Calculated properties

crystal & space group & method & density of states N(E) averaged over approximately E$_{F}$ ± 0.2 eV [states/eV per atom] \\
\hline
As & Cmce & LDA (VWN) & 0.091 \\